DFT results

Within r2SCAN+rVV10, a (001) slab of orthorhombic Nb(S$_{2}$)(P$_{2}$S$_{6}$) (space group No. 64) (S termination above 2 S, from the bulk band edges) is found to have an electron affinity of 4.1 eV. Within r2SCAN, a triclinic ordered AgCd$_{0.5}$Zn$_{1.5}$GaS$_{4}$(001) slab (space group No. 1) (S termination above CdZn, from the bulk band edges) is found to have an electron affinity of 4.2 eV. Within HSE06, the (111) surface of ZnSc2S4 (space group Fd-3m) (ending in half a plane of Sc over Zn, from the bulk band edges) is found to have an electron affinity of 3.6 eV. The (101) surface of La3NS3 (space group Pnma) (ending in S (out of LaS2) over LaS (out of LaS2) and La, from the bulk band edges) was studied in r2SCAN, where its electron affinity equals 3.5 eV. The (010) surface of AsTeS2 (space group P1) (ending in S over AsTe, from the bulk band edges) was studied in r2SCAN+rVV10, where its electron affinity equals 4.2 eV. a monoclinic RbVO$_{2}$(SeO$_{4}$)·3H$_{2}$O(10$\bar{1}$) slab (space group No. 4) (a half layer of Rb$_{2}$O$_{2}$ termination above H, from the bulk band edges) was studied in r2SCAN, where its electron affinity equals 3.8 eV. Within r2SCAN, a (011) slab of breyite (CaSiO$_{3}$) (O termination above CaO$_{2}$, from the bulk band edges) is found to have an electron affinity of 1.6 eV. The (001) surface of NaMgF3 (space group Pnma) (ending in 2 F over F, from the bulk band edges) was studied in HSE06, where its electron affinity equals 0.7 eV. a rhombohedral Cs$_{3}$Zr$_{7}$BCl$_{20}$(0001) slab (space group No. 167) (5 Cl (out of ZrCl$_{12}$) termination above 3 Zr, Cs$_{3}$BCl$_{6}$, Cl, 3 Zr and ZrCl$_{12}$, from the bulk band edges) was studied in r2SCAN+rVV10, where its electron affinity equals 4.1 eV. Within HSE06, a monoclinic Pb$_{3}$SI$_{3}$Br(001) slab (space group No. 11) (I termination above Pb, from the bulk band edges) is found to have an electron affinity of 3.4 eV. an orthorhombic Cs$_{2}$Li$_{3}$GaO$_{4}$(001) slab (space group No. 72) (a half layer of Cs termination above 2 O, from the bulk band edges) was studied in HSE06, where its electron affinity equals -2.5 eV. Within HSE06, the (101) surface of Na5Al3F14 (space group P4/mnc) (ending in F over F, F, Na, NaAl, Na, F, F, F, F, F and F, from the bulk band edges) is found to have an electron affinity of 1.3 eV. Within HSE06, a monoclinic C$_{5}$H$_{10}$ErNO$_{8}$(001) slab (space group No. 4) (HO (out of CHO) termination above H, C (out of CHO) and H, from the bulk band edges) (remark: 4f levels left out) is found to have an electron affinity of 1.4 eV. Within r2SCAN, an orthorhombic CaMgSnO$_{4}$(001) slab (space group No. 74) (Sn$_{2}$O$_{4}$ termination above Ca, from the bulk band edges) is found to have an electron affinity of 3.4 eV. The (120) surface of Fe2O3 (space group Pna21) (ending in O (out of Fe2O4) over half a plane of O, half a plane of Fe2O2, half a plane of Fe4O4, half a plane of Fe2O2, half a plane of O, Fe, Fe2O3 (out of Fe2O4) and O, from the bulk band edges) was studied in HSE06, where its electron affinity equals 4.6 eV. Experimentally, Fe2O3 (α, R-3c) has an electron affinity of 4.5 eV. Within r2SCAN, the (110) surface of Na2UO4 (space group Pbam) (ending in Na over O, from the bulk band edges) is found to have an electron affinity of 2.9 eV. Within r2SCAN, a monoclinic In$_{2}$Ti$_{2}$O$_{7}$(010) slab (space group No. 12) (In termination above 2 O, from the bulk band edges) is found to have an electron affinity of 3.5 eV. Within HSE06, the (10-1) surface of Ba2SnTe2Se2 (space group P21/m) (ending in Ba over Te, from the bulk band edges) is found to have an electron affinity of 3.0 eV. The (11-1) facet of AgSnO(AsO4) (space group C2/c) (top layer O, then Sn, from the bulk band edges) was studied in r2SCAN, where its electron affinity equals 5.2 eV. Within r2SCAN+U, a tetragonal CrTiWO$_{6}$(110) slab (space group No. 102) (O (out of 3 O) termination above 2 O (out of 3 O) and Cr$_{2}$Ti$_{2}$W$_{2}$O$_{6}$, from the bulk band edges) is found to have an electron affinity of 5.2 eV. The (010) surface of Cd(NH3)2B6O10N2H6 (space group Fdd2) (ending in H over 2 H, N, H, H and N, from the bulk band edges) was studied in r2SCAN+rVV10, where its electron affinity equals -1.1 eV. Within r2SCAN, a hexagonal K$_{3}$Nb$_{3}$O$_{6}$(BO$_{3}$)$_{2}$(10$\bar{1}$0) slab (space group No. 189) (a half layer of O termination above K, from the bulk band edges) is found to have an electron affinity of 4.7 eV. an orthorhombic YOF(201) slab (space group No. 62) (OF termination above O, from the bulk band edges) was studied in HSE06, where its electron affinity equals 0.4 eV. Within HSE06, the (010) surface of C22H24CuN4O4 (space group P-1) (ending in H (out of C2H) over CH2, 2 C (out of C2H) and H, from the bulk band edges) is found to have an electron affinity of 2.2 eV. Within HSE06, a half-Heusler TiPtSn(100) slab (space group No. 216) (TiSn termination above Pt, from the bulk band edges) is found to have an electron affinity of 3.5 eV. a rhombohedral Ba$_{4}$PtO$_{6}$(10$\bar{1}$1) slab (space group No. 167) (Ba termination above O, from the bulk band edges) was studied in HSE06, where its electron affinity equals 0.7 eV. a chalcopyrite CdSnP$_{2}$(110) slab (CdSnP$_{2}$ termination above CdSnP$_{2}$, from the bulk band edges) was studied in r2SCAN+rVV10, where its electron affinity equals 4.5 eV. Experiment gives CdSnP2 (chalcopyrite, I-42d) an electron affinity of 4.41 eV. Within HSE06, a trigonal SrZnNiF$_{6}$(10$\bar{1}$2) slab (space group No. 163) (2 F termination above 2 F and ZnNi, from the bulk band edges) is found to have an electron affinity of 2.0 eV. Within HSE06, an orthorhombic Na$_{2}$MgCl$_{4}$(010) slab (space group No. 55) (Cl termination above Mg, from the bulk band edges) is found to have an electron affinity of 2.0 eV. Within r2SCAN, an alpha-BiAsO$_{4}$(010) slab (a half layer of O termination above O, BiO, As, O, O, As, BiO, O, 2 O and O, from the bulk band edges) is found to have an electron affinity of 4.0 eV. Within HSE06, the (101) surface of MgZn2Se3 (space group Cc) (ending in MgZn2Se3 over MgZn2Se3, from the bulk band edges) is found to have an electron affinity of 3.6 eV. Within HSE06, an orthorhombic (NH$_{4}$)$_{2}$VOF$_{4}$(110) slab (space group No. 33) (H (out of NH$_{2}$O) termination above NHO (out of NH$_{2}$O) and HF, from the bulk band edges) is found to have an electron affinity of 2.2 eV.